DFT results

The reaction O-[C3H9Si]* + NiCp2 → O-Ni(C5H5)* + [C3H9Si]C5H5 (NiCp2 = bis(cyclopentadienyl)nickel) at a full inhibitor layer of (dimethylamino)trimethylsilane (bound by SiMe3(NMe2) + H* → SiC3H9* + C2H7N; 2.8 per nm²) on amorphous SiO2 with 4.1 OH per nm² (1.45 nm² cell) was studied in r2SCAN+rVV10 (remark: one patch of a glass that a learned potential made; the slab has a lower form), where its QTAIM charge of the reacting O atom at the transition state equals -1.60 e, its QTAIM charge of the reacting Si atom at the transition state equals 2.84 e, its QTAIM charge of the reacting Ni atom at the transition state equals 0.93 e and its QTAIM charge of the reacting C atom at the transition state equals -0.29 e.
Within r2SCAN+rVV10, the reaction O-[C2H6ClSi]* + Hf(NMe2)4 → O-Hf(NMe2)3* + [C2H6ClSi]NMe2 (Hf(NMe2)4 = tetrakis(dimethylamido)hafnium) at a full inhibitor layer of dichlorodimethylsilane (bound by SiMe2Cl2 + H* → SiC2H6Cl* + HCl; 3.3 per nm²) on amorphous HfO₂ with 6.7 OH/nm² (slab cell with a surface area of 1.19 nm²) (remark: an unconfirmed saddle; one patch of a glass that a learned potential made) is found to have a QTAIM charge of the reacting O atom at the transition state of -1.50 e, a QTAIM charge of the reacting Si atom at the transition state of 3.00 e, a QTAIM charge of the reacting Hf atom at the transition state of 2.42 e and a QTAIM charge of the reacting N atom at the transition state of -1.24 e.